1. BiTeS in C2/m: PET-OMAD-S (machine-learned potential) V/N 29.7 Å^3/atom
2. C4Ge3Si in Cm, neutral carbon vacancy (site 4 of 4), 32-atom host supercell, chemical potentials taken from the elemental phases: AM05 (remark: doubtful: it includes the strain energy of another functional's geometry) ΔEf 2.49 eV
3. Cu4Ni, (110) thin film, approx. thickness: 8 Å, orientation: {210} (parent cubic basis), substitution: Ru for outermost Cu: r2SCAN electronic DOS in a window of about ±0.2 eV centered on the Fermi energy 0.614 states/eV per atom, spin polarization P close to the Fermi level -47.03 %, maximum site-projected spin moment 2.045 Bohr magnetons
4. Co2Pt3Cu in P4/mmm: PBEsol (remark: without LO-TO splitting) top zone-centre optical mode 267 cm⁻¹
5. C4NSc8 in R-3m: HSE06 (remark: doubtful: the average over energy may be far from the value at the Fermi level itself, and can even change the other way) electronic DOS in a window of about ±0.4 eV centered on the Fermi energy 0.393 states/eV per atom
6. 2H-BaNiO3, germanium on the oxygen site, substitution level 1/18: r2SCAN+rVV10 calculated maximum gap around the Fermi energy 0.272 eV, calculated energy gap between occupied and unoccupied states 0.272 eV
7. scheelite O4ScV, cadmium on the vanadium site, substitution level 1/4: PBEsol+SOC net spin magnetisation per cell 0.999 Bohr magnetons, maximum site-projected spin moment 0.555 Bohr magnetons, largest single-atom μ_orb (magnitude) 0.001 Bohr magnetons
8. Cd2MgS2Te in P3m1, neutral cadmium vacancy (next to 4 S), 24-atom host supercell, chemical potentials taken from the elemental phases: HSE06 (remark: doubtful: it includes the strain energy of another functional's geometry) ΔEf 3.81 eV
9. GeO6Si2 in C2/c, gallium on the germanium site, substitution level 1/4: OFR2 net spin magnetisation per cell 1 Bohr magnetons, maximum site-projected spin moment 0.141 Bohr magnetons
10. Sc2Se3 in P21/m: r2SCAN orientationally averaged effective hole mass (harmonic average) 0.510 m0
11. Cr3ScW2 in Cm: r2SCAN V/N 14.3 Å^3/atom
12. Zr3PtNiAuZn3 in P3, neutral Au-on-Zr antisite, 27-atom cell: MS0 electronic DOS in a window of about ±0.4 eV centered on the Fermi energy 0.564 states/eV per atom